Calculated properties

[HSE] MgHg3S4 [R3m]: calculated E_gap = 0.94 eV